## zinc-blende GaAs [F-43m], Zn on Ga's site next to a vacancy of As, charge +1, spin 1/2, about Cs symmetry, nucleus: Ga with 3 As at 2.45 to 2.46 Å, with the most spin
DD-PBE0 on HSE06 geometries results
remark: this charge is never the stable one
spin density integrated over the atom's Voronoi cell: 0.363 electrons

## reaction N2H4* → 2 NH2* on Mo(110) precovered with 1.1 PhMe per nm², 1.75 nm² cell
optB88-vdW//rev-vdW-DF2 results
remark: the same calculation in rev-vdW-DF2 missed its lab check on clean surfaces' barriers; any barrier to entering the layer is left out
saddle-point energy with respect to the gaseous reactant: -1.28 eV